## OH-terminated amorphous HfO2 (6.7 OH nm⁻²), bis(cyclopentadienyl)dihydridomolybdenum adsorbed, 1.19 nm² of surface per supercell
ωB97M-V//r²SCAN+rVV10 results
remark: not checked against measurements; one patch of a glass that a learned potential made
molecular adsorption energy (negative if bound): -1.53 eV

## bare TiN(100) slab, H2 adsorbed on a full inhibitor layer of octylphosphonic acid (bound by OctPO3H2 → PC8H18O3* + ½ H2; 5.0 per nm²), 1.78 nm² of surface per supercell
optB88-vdW//r²SCAN+rVV10 results
remark: r2SCAN+rVV10 missed its lab check on layers' densities and losses
molecular adsorption energy (negative if bound): -0.08 eV

## α-cristobalite SiO2(101) with 4.9 OCH3 per nm², Mo(CO)6 adsorbed, 1.63 nm² cell
ωB97M-V//r²SCAN+rVV10 results
remark: not checked against measurements; a lower, reacted state exists
molecular adsorption energy (negative if bound): -0.55 eV